Simulation summary

- Rb2SeCl4I2 (I4/m): r2SCAN mean atomic volume 33.8 Å³/atom
- TiMoCu (P4/nmm): EAM (force field) mean atomic volume 15.2 Å³/atom
- Cd4ZnSe2Te3 (Imm2): PBEsol mean atomic volume 30.4 Å³/atom
- Cu2GaFeTe4 (I-4): HSE06 DOS near E_F (about ±0.2 eV) 0.252 states/eV per atom, near-E_F spin polarization 90.37 %, max. atomic spin moment m_s 3.362 Bohr magnetons